First-principles data

PET-OMat-S (machine-learned potential) predicts that tetragonal GdAg2Si2 (I4/mmm) has a V/N of 18.8 Å³/atom.
LDA predicts that trigonal Ta2Nb2CN3 (P3m1) ((0001) biaxial strain, ε = +1.5%) has a D(E) averaged from about 0.2 eV below to about 0.2 eV above E_F of 0.278 states/eV per atom.
PBE gives rhombohedral HfTaC2 (R-3m) (uniaxial strain ε = +1.6% along [1-100]) a V/N of 11.9 Å³/atom.
PET-OMat-S (machine-learned potential) predicts that monoclinic AgBiPI (Pm) (at a pressure of 1.5 GPa) has a V/N of 27.1 Å³/atom.
PBEsol predicts that orthorhombic VO2 (Pnnm) (with the lattice vectors of MnO2) has a D(E) averaged from about 0.2 eV below to about 0.2 eV above E_F of 0.900 states/eV per atom and a maximum local spin moment of 0.243 μ_B.
r2SCAN+rVV10 gives monoclinic Sc2InAlGaN5 (Cm) ((001) biaxial strain, ε = +3%) a direction-averaged hole mass m_h (harmonic mean) of 0.766 m0.
PBEsol predicts that hexagonal ordered Ge1.5Si1.5N4 (P-6) has a calculated E_gap of 2.96 eV.
PBE gives tetragonal Mg2CdZnO4 (P4/mmm) a unit-cell edge length a of 4.455 Å, a cell parameter along the c axis of 4.455 Å, a crystal density of 5.453 g/cm^3 and an avg. NN distance r_NN of 2.228 Å.
PBE predicts that tetragonal Ba2RuSnO6 (P4/mmm) (with the lattice vectors of Sr2RuSnO6) has an avg. NN distance r_NN of 2.171 Å and a mean bond length between the Ba site and its 12 nearest neighbours of 2.856 Å.
PET-OMAD-S (machine-learned potential) predicts that RbYS2 (R-3m) (+1% biaxial strain in the (11-20) plane) (remark: without LO-TO splitting) has a highest phonon wavenumber at q = 0 (without LO–TO splitting) of 262 1/cm.
PBE gives trigonal Ga6PAs5 (P3m1) a calculated E_gap of 0.91 eV.
PBEsol gives tetragonal LuTaO4 (P-4m2) a direction-averaged hole mass m_h (harmonic mean) of 1.512 m0.